{"compound": "Cu1 Mg3 Zn2", "space_group": "Amm2", "method": "r2SCAN", "remark": "without LO-TO splitting", "ω_max(Γ) [cm⁻¹]": 306}